Simulation summary

LiDySe2 (0001) surface in R-3m, rhombohedral by r²SCAN+rVV10 (remark: 4f levels left out) → E_vac − E_VBM 4.7 eV
Ta6S in P-1, triclinic, interstitial P atom (P_{i}) by r2SCAN → binding energy E_b of one inserted P atom 0.98 eV, volume occupied by a single inserted P atom 14.3 Å3, change in total magnetic moment of the cell on adding one P atom 0.00 Bohr magnetons
Gd2Ru2In in P4/mbm, tetragonal by r2SCAN → net spin moment 2.8 Bohr magnetons per atom
antifluorite K2Te by r2SCAN → E_f -1.2 eV/atom
Zn2SnGeP4 in I-4 by HSE06 → calculated smallest direct band-gap energy E_g,dir 2.01 eV, calculated fundamental gap including spin–orbit effects 1.85 eV
Mg2GaPN4 in Pc, monoclinic by r²SCAN+rVV10 → crystallographic density D_x 3.90 g/cm³, formation energy ΔE_cp relative to the most competing phases -3 meV/atom, crystal binding energy relative to isolated atoms 4.73 eV/atom
Ba5Si8O21 in C2/c by r2SCAN → crystallographic density D_x 3.88 g/cm³, formation energy ΔE_cp relative to the most competing phases 4 meV/atom, crystal binding energy relative to isolated atoms 6.34 eV/atom [measured: Ba5Si8O21 (C2/c): density = 3.93 g/cm³ (Eu-doped)]
YZr4N4 in Cm, monoclinic by r²SCAN+rVV10 → crystallographic density D_x 6.77 g/cm³, crystal binding energy relative to isolated atoms 7.06 eV/atom, density of states at the Fermi energy 0.341 per eV per atom
Hg2SiO4 in Fddd, orthorhombic by r²SCAN+D4 → shear modulus 24 GPa, elastic modulus 65 GPa
Zr3GeO8 in I-42m, tetragonal by r2SCAN → E_f -3.3 eV/atom
Ti2InN MAX phase by r²SCAN+rVV10, at 300 K with vibrations → V(300 K) from r2SCAN with phonon contributions 14.32 Å³ per atom
Ga8O5(BO4)(BO3)3 in Cm, monoclinic by DD-r²SCANH with spin-orbit coupling → E_g^dir − E_g (DD-r2SCANH) 0.02 eV
Zr3Ga3Al in C2/m, monoclinic by r2SCAN → mean atomic volume 19 Å³ per atom
Ti7MoN8 in Fm-3m by PBEsol → crystallographic density D_x 6.03 g/cm³, formation energy ΔE_cp relative to the most competing phases 26 meV/atom, density of states at the Fermi energy 0.41 per eV per atom
Ho2Sn2O7 pyrochlore by HSE06 (remark: 4f levels left out) → calculated bandgap energy 4.5 eV
Ba4Nb2O9 in P321, trigonal by HSE06 → calculated smallest direct band-gap energy E_g,dir 5.33 eV, crystallographic density D_x 5.66 g/cm³, formation energy ΔE_cp relative to the most competing phases -43 meV/atom
KV3O8 in P21/m, monoclinic by a fit to the RPA's screening (on r²SCAN's bands) → inverse screening length μ 1.34 Å⁻¹
melilite-type Sr2ZnSi2O7 by r2SCAN → crystallographic density D_x 4.10 g/cm³, formation energy ΔE_cp relative to the most competing phases -22 meV/atom, crystal binding energy relative to isolated atoms 5.88 eV/atom
C11b NbSi2 (101) surface in I4/mmm, tetragonal by r2SCAN → specific surface energy 2.0 J/m²
HfAl in Pnma, orthorhombic by r2SCAN → net spin moment 0.0 Bohr magnetons per atom
LaCu2Sb2 in P4/nmm, tetragonal by r²SCAN+rVV10 → mean atomic volume 22 Å³ per atom
SrCaMgSi2O7 in P21, monoclinic, start: r²SCAN by GW (G0W0@r²SCAN) → calculated bandgap energy 7.7 eV
Co23Rh24IrAs24 in Pm, monoclinic by r2SCAN → E_f -0.2 eV/atom
CuHg2BSe4 in I-42m, face: (0 0 1) by r2SCAN → {001} Wulff area fraction 0.0 %